Computed values

When CoFe2Ni9 in P4/mmm, No. 123 is calculated with DFT (PBEsol), the theoretical density is 9.197 g cm⁻³, the nearest-neighbor distance averaged over all atoms is 2.455 angstrom, the lattice constant a is 3.476 angstrom, the lattice parameter c is 10.45 angstrom and the mean distance between the iron site and the 12 closest atoms is 2.462 angstrom.

When CoZr4N5 in I4/m, No. 87 is calculated with r2SCAN+rVV10 (remark: not the ground state), the total magnetic moment per atom is 0.24 μ_B/atom.

We ran r2SCAN+D3(BJ) on C10H6N2O4 in P-1, No. 2 (remark: without LO-TO splitting) and found that its maximum zone-center phonon frequency (no LO-TO splitting) is 3271 cm-1.

When VW3Se5Te3 in P3m1, No. 156 is calculated with rVV10, the lattice constant a is 3.462 angstrom, the lattice parameter c is 26.85 angstrom, the theoretical density is 8.223 g cm⁻³ and the nearest-neighbor distance averaged over all atoms is 2.620 angstrom.

When CoNiGe2Si2 in R3m, No. 160 ((0001)-plane biaxial strain: +3%) is calculated with rMS-RPBEl, the electronic density of states near the Fermi level (within about 0.2 eV) is 0.237 states/eV per atom.

We ran HSE06 hybrid DFT on NaCrHfTe4 in Cm, No. 8 (spins antiparallel between neighbouring (110) planes) and found that its theoretical band-gap energy is 0.63 eV.

When S in P3221 is calculated with r2SCAN+D3(BJ), the electron effective mass m* is 0.64 m_0.

When beta-Lu2Si2O7 ([001]–[010] shear strain: +1.12%) is calculated with r2SCAN meta-GGA, the harmonic mean of the directional hole effective masses is 2.738 m_0, the strain energy Es is 0.388 meV/atom and the shear stress τ is 0.885 GPa.